one-shot HSE06 on r2SCAN+rVV10 orbitals and geometries run on unsupported (111) nanosheet comprising 3 cationic layers of m-Hf0.5Zr0.5O2 (P21/c), alternating Hf and Zr planes, bare surfaces (remark: not checked against measurements; the k-mesh can miss a band edge) finished: ionisation energy (mean of both faces) = 7.83 eV, mean electron affinity of the two faces = 2.31 eV, computed bandgap (counting any surface states) = 5.5 eV
one-shot HSE06 on r2SCAN+rVV10 orbitals and geometries run on a free-standing (111) film of 10 cation layers cut from polar orthorhombic (Pca21) ZrO2, polar axis c, with 1 × (OH⁻ added on the positive face and H⁺ added on the negative face) per 46 Å² cell (remark: not checked against measurements; sensitive to the arrangement of H; the k-mesh can miss a band edge) finished: ionisation energy of the positively polarised face = 7.29 eV, ionization potential of the negatively polarized surface = 6.66 eV, Eea (positively polarised face) = 2.17 eV, χ (P⁻ surface) = 1.55 eV, computed bandgap (counting any surface states) = 5.1 eV
HSE06 on r2SCAN+rVV10 geometries run on free-standing (001) slab of nonpolar orthorhombic (Pbcn) HfO2 with 4 cation layers, 4.9 x 5.7 x 5.2 Å reference cell for hkl, uncovered surfaces (remark: this method missed its lab check; the k-mesh can miss a band edge) finished: ionisation potential from the bulk valence band maximum averaged over the two faces = 8.43 eV